Calculated properties

Q: What does DFT-r2SCAN give for a neutral silicon-on-titanium antisite in HfTiMoSi₆ (space group #3) (supercell of 36 atoms)?
A: The mean outward shift of the defect site's first shell of neighbours is 0.055 Å and the largest shift of a host atom is 0.156 Å.

Task: estimate the rVV10 result for a neutral vacancy on the magnesium sublattice in MgSnO₂ (space group #39) (supercell of 32 atoms).
Answer: mean outward shift of the defect site's first shell of neighbours 0.248 Å and largest shift of a host atom 0.500 Å